Computed values

[HSE06 + SOC] CCl2Lu2 (space group R-3m, rhombohedral): ni(900 K) = 1.4e+16 cm⁻³
[HSE06 + SOC] stannite-type copper zinc germanium selenide: ni(600 K) = 1e+16 cm⁻³, ni(900 K) = 2.8e+17 cm⁻³
[r2SCAN + SOC] Li2S3Sn (space group C2/c, monoclinic): ni(900 K) = 6.5e+15 cm⁻³
[HSE06 + SOC] bismuthinite (bismuth(III) sulfide) (space group Pnma, orthorhombic): ni(900 K) = 2.5e+16 cm⁻³